Calculated properties

Ta(NMe2)5 adsorbed on amorphous SiO2 with 4.1 OH per nm², coverage 0.69 per nm², intact by ωB97M-V//r²SCAN+rVV10 (remark: the same calculation in r2SCAN+rVV10 missed its lab check; one small patch, and a learned potential made the glass; the surface is metastable, as it has a lower form; at best metastable, as a reacted form is lower in r2SCAN+rVV10) -> adsorption energy, negative when adsorption is favourable -1.18 eV
aniline adsorbed on Si(111), with one H on each top Si atom, coverage 0.87 per nm², intact by HSE06-D3//r²SCAN+rVV10 (remark: not checked against measurements) -> adsorption energy, negative when adsorption is favourable -0.52 eV
NO-adsorbed hydroxylated m-HfO2 (-111) surface, 2.3 bridging and 2.3 terminal OH groups/nm², coverage 0.76 per nm², intact by ωB97M-V//r²SCAN+rVV10 (remark: not checked against measurements) -> adsorption energy, negative when adsorption is favourable -0.45 eV
Fe(CO)5/hydroxylated α-Al2O3(0001), bridging OH density 15.3 nm⁻², coverage 0.73 per nm², intact by HSE06-D3//r²SCAN+rVV10 (remark: not checked against measurements) -> adsorption energy, negative when adsorption is favourable -0.73 eV